Calculated properties

## MgO (space group #225), complex formed by nitrogen on the oxygen site and lithium on the magnesium site (NO–LiMg), charge +3, spin 1/2, about Cs symmetry, nucleus: Mg with 5 O at 1.95 to 2.14 Å and 1 N at 2.34 Å, 2.34 Å from the atom with the most spin, mean of 2 alike
PBEsol on HSE06 geometries results
remark: the isotropic part lacks core polarization
²⁵Mg Fermi contact term a_iso: 0.91 MHz
anisotropic ²⁵Mg hyperfine coupling constant b (A∥ = a + 2b): 0.18 MHz